Simulation summary

Calculations on ordered Ta₀.₅Nb₀.₅P (Pmm2) with GGA-PBEsol yield a formation energy per atom of -1.07 eV atom⁻¹.
Calculations on W₂Ru₃Ir₃ (Amm2) with SCAN+rVV10 yield a formation energy per atom of -0.34 eV atom⁻¹.
Calculations on Zr2Ti2PdPt3Si4 (Fmm2) with r2SCAN+D3(BJ) yield a formation energy per atom of -1.00 eV atom⁻¹.
Calculations on ZrTi₂Se₆ (R-3) with r2SCAN+D3(BJ)-ATM yield a formation energy per atom of -1.38 eV atom⁻¹.
With DFT-LDA, we obtain for Cu₂ZnHfSe₄ (I-42m) (remark: doubtful: it includes the strain energy of another functional's geometry) a formation energy per atom of -0.56 eV atom⁻¹.
With GGA-PBEsol, we obtain for Rb2PdCuCl6 (Fm-3m) a formation energy per atom of -1.19 eV atom⁻¹.
With HSE06 hybrid DFT, we obtain for TiNi₂Si₂ (I4/mmm) a formation energy per atom of -0.66 eV atom⁻¹.
With PET-OMat-S (machine-learned potential), we obtain for Pd₃IrGeSi₃ (R3) a formation energy per atom of -0.38 eV atom⁻¹.
With WC, we obtain for NaLi₂Au₃C₆ (R32) (remark: doubtful: it includes the strain energy of another functional's geometry) a formation energy per atom of 0.33 eV atom⁻¹.
With N12, we obtain for VTaP₂ (Pmc2₁) a formation energy per atom of -0.98 eV atom⁻¹.
With HSE06 hybrid DFT, we obtain for HfV₃O₈ (Immm) a formation energy per atom of -2.79 eV atom⁻¹.
With PBEsol+SOC, we obtain for Zr₃AuZn₂ (P4mm) (remark: doubtful: it includes the strain energy of another functional's geometry) a formation energy per atom of -0.31 eV atom⁻¹.
Calculations on CaIr₂B₂ (Fddd) with GGA-PBEsol yield a formation energy per atom of -0.66 eV atom⁻¹.
Calculations on SnZr₃SSe₇ (P3m1) with HSE06+D3(BJ) yield a formation energy per atom of -1.31 eV atom⁻¹.
With GGA-PBEsol, we obtain for Ca₂OPo (P4/nmm) a formation energy per atom of -2.20 eV atom⁻¹.
With r2SCAN-L, we obtain for Zr₂AlSb₃ (P-4m2) (remark: doubtful: it includes the strain energy of another functional's geometry) a formation energy per atom of -0.60 eV atom⁻¹.
Calculations on SrCaCl4 (P4/nmm) (2 + 2 superlattice) with PET-MAD-S 1.6 (machine-learned potential) yield a formation energy per atom of -2.79 eV atom⁻¹.
With vdW-DF-cx, we obtain for Li₃Lu₃ZnAg₂ (P-6) (remark: doubtful: it includes the strain energy of another functional's geometry) a formation energy per atom of -0.13 eV atom⁻¹.
With r2SCAN+D3(BJ), we obtain for Y₂AgO₂ (I4/mmm) a formation energy per atom of -2.68 eV atom⁻¹.
Calculations on ScIr₂Ga (Fm-3m) with HSE06 hybrid DFT yield a formation energy per atom of -1.01 eV atom⁻¹.
With MACE-MPA-0 (machine-learned potential), we obtain for Cu₂CdSnSSe₃ (Cm) a formation energy per atom of -0.39 eV atom⁻¹.
Calculations on In2GaAlP4 (P-4m2) with GGA-PBEsol yield a formation energy per atom of -0.33 eV atom⁻¹.
Calculations on YScPdAg (Amm2) with PET-OMat-S (machine-learned potential) yield a formation energy per atom of -0.56 eV atom⁻¹.
With HSE06 hybrid DFT, we obtain for Mg₄Co₃PtSb₄ (P-43m) a formation energy per atom of -0.20 eV atom⁻¹.